Calculated properties

4H-silicon carbide in P6_3mc, titanium replacing carbon, 4H polytype, hexagonal C site, charge state +2, Ti relaxed off-center, resembling a vacancy-interstitial pair, free-carrier scattering neglected, defect concentration 1×10²⁰ cm⁻³, RTA at 300 K by r2SCAN + T-matrix and Boltzmann transport (remark: this method missed its lab check on dopants that give free carriers; the defect's scattering is probably a little low) => phonon frequency (below which 50% of the heat is carried) 2.4 THz, phonon mean free path (below which 50% of the heat is carried) 2200 nm